{"formula": "Sc6C2O3", "sg": "C2/m", "xc": "r2SCAN, harmonic", "minimum optical phonon frequency at q = 0 (r2SCAN, imaginary given as negative) [cm^-1]": 205, "highest Γ-point phonon frequency without LO-TO splitting (r2SCAN) [cm^-1]": 605, "lowest cell-doubling phonon frequency (r2SCAN, negative if imaginary) [cm^-1]": 120, "largest-magnitude imaginary frequency in the r2SCAN phonon spectrum (shown as negative, 0 if none) [cm^-1]": 0, "maximum phonon energy ħω_max (r²SCAN) [cm^-1]": 621, "mean vibrational frequency from the r²SCAN functional [cm^-1]": 340}
{"formula": "Y3InO6", "sg": "Ia-3", "xc": "r2SCAN, harmonic", "minimum optical phonon frequency at q = 0 (r2SCAN, imaginary given as negative) [cm^-1]": 105, "highest Γ-point phonon frequency without LO-TO splitting (r2SCAN) [cm^-1]": 587, "lowest cell-doubling phonon frequency (r2SCAN, negative if imaginary) [cm^-1]": 67, "largest-magnitude imaginary frequency in the r2SCAN phonon spectrum (shown as negative, 0 if none) [cm^-1]": 0, "maximum phonon energy ħω_max (r²SCAN) [cm^-1]": 612, "mean vibrational frequency from the r²SCAN functional [cm^-1]": 317}
{"formula": "NbLuC2", "sg": "R-3m", "xc": "r2SCAN, harmonic", "minimum optical phonon frequency at q = 0 (r2SCAN, imaginary given as negative) [cm^-1]": 136, "highest Γ-point phonon frequency without LO-TO splitting (r2SCAN) [cm^-1]": 679, "lowest cell-doubling phonon frequency (r2SCAN, negative if imaginary) [cm^-1]": 82, "largest-magnitude imaginary frequency in the r2SCAN phonon spectrum (shown as negative, 0 if none) [cm^-1]": 0, "maximum phonon energy ħω_max (r²SCAN) [cm^-1]": 679, "mean vibrational frequency from the r²SCAN functional [cm^-1]": 351}
{"formula": "Bi2Sr2O2S3", "sg": "C2/m", "xc": "r2SCAN+rVV10, harmonic", "minimum optical phonon frequency at q = 0 (r2SCAN, imaginary given as negative) [cm^-1]": 53, "highest Γ-point phonon frequency without LO-TO splitting (r2SCAN) [cm^-1]": 585, "lowest cell-doubling phonon frequency (r2SCAN, negative if imaginary) [cm^-1]": 27, "largest-magnitude imaginary frequency in the r2SCAN phonon spectrum (shown as negative, 0 if none) [cm^-1]": 0, "maximum phonon energy ħω_max (r²SCAN) [cm^-1]": 603, "mean vibrational frequency from the r²SCAN functional [cm^-1]": 197}